formula & case & theory & Wiberg bond order, Ga–carboxyl O (minimum) & highest Ga–O(carboxyl) Wiberg bond order & WBI of the Ga–N bond to the ligand's amino group & lowest Ga–OH2 Wiberg bond index & largest Ga–water Wiberg bond order \\
\hline
aqueous [Ga(C6H6NO6)(H2O)2] complex & octahedral, singlet, ligand bound by 1 amine N and 3 carboxyl O; ligand, in any protonation state: nitrilotriacetate & ωB97M-V/SMD//B3LYP-D4 with no outer waters & 0.45 & 0.46 & 0.33 & 0.35 & 0.40 \\